Calculated properties

Formula & Symmetry & Case & Functional & Remark & Result \\
\hline
cubic O$_3$Sc$_2$ & - & $\mathrm{Al_{Sc}}$ defect, lowest-energy structure taken separately for each charge & DD-r2SCAN & not checked against measurements & transition level above valence band (0/-1) 6.20 eV; pressure coefficient of the transition level's height above the valence band (0/-1) 18 meV/GPa; pressure coefficient of the transition level's depth below the conduction band (0/-1) -10 meV/GPa \\
AlN & - & $\mathrm{Ge_{N}}$ defect, total magnetic moment 1 μB for q = 0 and 0 μB for q = -1 & HISS & this method missed its lab check & transition level above valence band (0/-1) 3.41 eV; transition level below conduction band (0/-1) 3.20 eV \\
HfO$_4$Zr & #7 & $\mathrm{Ag_{Hf}}$ defect, ordered phase of the alloy, minimum-energy defect configuration at each q & r2SCAN meta-GGA & not checked against measurements & transition level above valence band (-2/-3) 2.23 eV; pressure coefficient of the transition level's height above the valence band (-2/-3) 40 meV/GPa; pressure coefficient of the transition level's depth below the conduction band (-2/-3) -27 meV/GPa \\
diamond-cubic Ge & Fd-3m & Rh on Ge's site & HSE06 hybrid DFT & an unsure finite-size correction; spin-orbit coupling matters here, and is left out; less sure for a partly filled d or f shell; this method missed its lab check & transition level above valence band (0/-1) 0.38 eV; transition level below conduction band (0/-1) 0.38 eV \\